{"formula": "C₁₂H₁₂CrO₆", "sg": "No. 161", "xc": "r²SCAN+rVV10", "number of electrons in occupied 2p states per O atom": 4.3, "occupied O 2p band center relative to the valence band maximum [eV]": -5.64}
{"formula": "Yb₄Pb₃O₁₂", "sg": "No. 2", "xc": "r2SCAN", "Yb-projected spin moment magnitude from a calculation with spin-orbit coupling [μ_B]": 0.85}
{"formula": "SiH3I", "sg": "P21/c", "xc": "r²SCAN+rVV10", "EFG tensor eigenvalue Vzz for Si [×10²¹ V/m²]": 8.25, "(Vxx − Vyy)/Vzz at the Si site": 0.02, "EFG tensor eigenvalue Vzz for I [×10²¹ V/m²]": 64.9, "(Vxx − Vyy)/Vzz at the I site": 0.10, "I quadrupolar coupling constant CQ (absolute value) [MHz]": 1080, "position of the highest-frequency peak in the iodine NQR spectrum [MHz]": 323}
{"formula": "CeCa₂Tl₃Se₆", "sg": "No. 12", "xc": "r²SCAN+rVV10", "CIE L*": 55, "CIELAB a*": 5, "b* (CIELAB color)": 6, "CIE 1976 a,b chroma": 8}
{"formula": "Ca2Zn2In", "sg": "Cmmm", "xc": "r2SCAN", "number of electrons in occupied 3d states per Zn atom": 10, "occupied Zn 3d band center relative to the Fermi level [eV]": -7.42, "number of electrons in occupied 5s states per In atom": 1.6, "occupied In 5s band center relative to the Fermi level [eV]": -5.29, "number of electrons in occupied 5p states per In atom": 3.2, "occupied In 5p band center relative to the Fermi level [eV]": -1.60}
{"formula": "C₁₂H₂₀OS₄", "sg": "No. 2", "xc": "r²SCAN + spin-orbit coupling", "spin splitting ΔEVB [meV]": 0.00, "valence-band linear Rashba/Dresselhaus spin-splitting coefficient [eV Å]": 0.00, "spin-orbit-induced spin splitting in the conduction band [meV]": 0.00, "CB spin-splitting coefficient α [eV Å]": 0.00}
{"formula": "FrBrF₄", "sg": "No. 71", "xc": "r2SCAN", "electron effective mass along a [mₑ]": 3.5, "electron effective mass along the c axis [mₑ]": 3.8, "electron effective mass along b [mₑ]": 6.5}
{"formula": "U₂PmCs₃S₆", "sg": "No. 12", "xc": "r²SCAN+rVV10", "μ_Pm (excl. 4f moments) [μ_B]": 0.05, "μ_U (excl. 4f moments) [μ_B]": 2.55}
{"formula": "C₁₀H₁₄B₂Cl₄N₂O₄Pt", "sg": "No. 2", "xc": "r²SCAN+rVV10", "B quadrupolar coupling constant CQ (absolute value) [MHz]": 2.90, "position of the highest-frequency peak in the boron NQR spectrum [MHz]": 1.47}
{"formula": "AlZrSc₂", "sg": "No. 119", "xc": "r2SCAN", "EFG tensor eigenvalue Vzz for Zr [×10²¹ V/m²]": -1.96, "(Vxx − Vyy)/Vzz at the Zr site": 0.50, "Zr quadrupolar coupling constant CQ (absolute value) [MHz]": 8.36, "position of the highest-frequency peak in the zirconium NQR spectrum [MHz]": 2.40, "EFG tensor eigenvalue Vzz for Al [×10²¹ V/m²]": 0.65, "(Vxx − Vyy)/Vzz at the Al site": 0.08}
{"formula": "LiTlPuBr6", "sg": "P-31c", "xc": "r²SCAN+rVV10", "mean atomic volume [Å³/atom]": 33.7}
{"formula": "Ga₃Ni₂Sr", "sg": "No. 63", "xc": "r2SCAN", "resistivity × MFP, worst axis [×10⁻¹⁶ Ω m²]": 21.0}